Calculated properties

Task: estimate the GGA-PBEsol result for ZnCdHg2S4 (I-4).
Answer: K$_0$ 65 GPa

Task: estimate the HSE result for CuInBi (P6$_3$mc).
Answer: K$_0$ 55 GPa